Within PET-MAD-S 1.6 (machine-learned potential), CdLaSi in I4_1md, no. 109 is found to have a compression modulus of 72 GPa.
CoCuFeNi in Pmm2, no. 25 (1/1 SL) was studied in EAM (force field), where its compression modulus equals 140 GPa.
Ba8GeP2Pb in P4/mmm, no. 123 (1/1 SL) was studied in hybrid DFT (HSE06), where its compression modulus equals 26 GPa.
O2Ru in P4_2/mnm, no. 136 was studied in DFT (r2SCAN), where its compression modulus equals 284 GPa. When it is measured, the bulk modulus is 270 GPa (rutile, K' assumed 4).
CeCuSi in P6_3/mmc, no. 194 was studied in DFT (PBEsol), where its compression modulus equals 96 GPa.
Within PET-OMat-S (machine-learned potential), BiCd2CsRbSb in Pmm2, no. 25 (1/1 SL) is found to have a compression modulus of 16 GPa.
Within DFT (r2SCAN), Pb2SeS in P-3m1 (3 + 3 superlattice) is found to have a compression modulus of 55 GPa.
Hf2RhRu in P4/mmm, no. 123 (1/1 SL) was studied in PET-OMat-S (machine-learned potential), where its compression modulus equals 183 GPa.
BaSr2TeSeS in P1 (1 + 1 superlattice) was studied in MACE-MPA-0+D3(BJ) (machine-learned potential), where its compression modulus equals 40 GPa.
SrSbO2Cl in P21/m was studied in MACE-MPA-0 (machine-learned potential), where its compression modulus equals 33 GPa.
As2CuNa2Ni in P-6m2, no. 187 was studied in DFT (PBEsol), where its compression modulus equals 49 GPa.
InBiTe2 in R-3m was studied in DFT (PBEsol), where its compression modulus equals 38 GPa.
Within SevenNet-l3i5 (machine-learned potential), P2Ru2SSe in P-1, no. 2 (4/4 SL) is found to have a compression modulus of 150 GPa.
Within PET-OMAD-S+D3(BJ) (machine-learned potential), AlK2RhS3Se in Cm, no. 8 (1/1 SL) is found to have a compression modulus of 66 GPa.
CeAuSbBi in Pmm2 was studied in MACE-MPA-0 (machine-learned potential), where its compression modulus equals 60 GPa.
Within DFT (r2SCAN), Au2ScTi in Pmm2, no. 25 (1/1 SL) (remark: doubtful) is found to have a compression modulus of 118 GPa.
VNi3 in Pmmn was studied in PET-OMat-S (machine-learned potential), where its compression modulus equals 204 GPa.
CoMn2Ni in Cmmm, no. 65 was studied in MEAM (force field), where its compression modulus equals 167 GPa.
Sc2Te3 in I41md was studied in SevenNet-0 (machine-learned potential), where its compression modulus equals 10 GPa.
Al2AsP in P-6m2, no. 187 (1/1 SL) was studied in DFT (r2SCAN), where its compression modulus equals 103 GPa.
Within SevenNet-l3i5 (machine-learned potential), Cu2MoTaTi2 in P2_1/m, no. 11 (2/2 SL) is found to have a compression modulus of 151 GPa.
Within EAM (force field), AgAl in P-3m1, no. 164 (2/2 SL) (remark: doubtful: it relaxed to a cell whose proportions differ from the given one's by over 8%) is found to have a compression modulus of 93 GPa.
Within MACE-MPA-0 (machine-learned potential), BaAu2AlGa in Pmm2 (1 + 1 superlattice) is found to have a compression modulus of 58 GPa.
Within PET-OMat-S (machine-learned potential), Cu4RhTi in F-43m, no. 216 is found to have a compression modulus of 158 GPa.